- 36H-silicon carbide, +1% biaxial strain in (0001), no Poisson relaxation: PBEsol lowest Γ-point phonon frequency excluding acoustic modes (imaginary reported as negative) 25.80 cm-1, orientationally averaged electronic relative permittivity ε_r,∞ 7.233, n_∞ (orientational average) 2.689, linear birefringence (e-ray index minus o-ray index) 0.033 [measured: unstrained SiC (phase not stated): electronic permittivity 6.7 (table mostly at 300 K); unstrained SiC (α (4H or 6H)): size of the birefringence 0.043 (single crystal, at 589 nm); unstrained SiC (α, 6H, P63mc): refractive index 2.67]